First-principles data

| crystal | symmetry | system | functional | remark | formation energy relative to that of Si's most stable site (extreme Ni-rich limit, where a native defect costs no energy) [eV] | formation energy relative to that of Si's most stable site (extreme Al-rich limit, where a native defect costs no energy) [eV] | formation energy relative to that of Si's most stable site (chemical potentials midway between their two extremes) [eV] |
|---|---|---|---|---|---|---|---|
| AlNi | Pm-3m, #221 | Si-on-Al substitution (Si_Al) | r2SCAN | not checked against measurements | 0.00 | 0.00 | 0.00 |